| crystal | space group | functional | result |
|---|---|---|---|
| Sr2Ta2O7 | C2/m | r²SCAN | Ta–O nearest-neighbor distance 1.84 Å; Sr–O nearest-neighbor distance 2.43 Å |
| Am3TaO6 | P21/c | r²SCAN | ΔH_f -3.1 eV atom⁻¹ |
| BaCo(PO4)2 | C2/m | r2SCAN+U | electron effective mass along b 2.6 m0; conduction-band effective mass along a 6.5 m0 |
| Fe5Pd2Pt5 | C2/m | r²SCAN | number of 3d electrons per iron atom in filled states 6.5; DOS-weighted average of E − E_F over occupied Fe 3d states -3.47 eV; number of 4d electrons per palladium atom in filled states 9.3; DOS-weighted average of E − E_F over occupied Pd 4d states -2.90 eV; number of 5d electrons per platinum atom in filled states 9.0; DOS-weighted average of E − E_F over occupied Pt 5d states -3.63 eV |
| Ba2RuRhGa6 | Immm | r²SCAN | free-carrier plasma energy without interband screening 1.86 eV; minimum principal-axis bare plasma energy ħω_p,min 1.74 eV; energy of the lowest plasmon mode 12.47 eV; solar energy absorption of an opaque layer 51 %; daylight transmittance of a 10 nm film 24 %; bandwidth of hyperbolic dispersion 0.00 eV |
| RbBaTaO4 | P21/m | r2SCAN+rVV10 shifted to the HSE06 gap | refractive index n along [010] at λ = 589 nm 1.63; principal refractive index at 589 nm (axis inclined 5° to c) 1.64; refractive index (589 nm, nearly ⊥ bc plane) 1.68 |
| Li4MnIrO6 | C2 | HSE | calculated energy gap 1.6 eV |
| Cu2AlBS4 | I-4 | r2SCAN shifted to the HSE06 gap | RI at 589 nm (polarization ⊥ c) 2.64; index of refraction for c-polarized light (589 nm) 2.62 |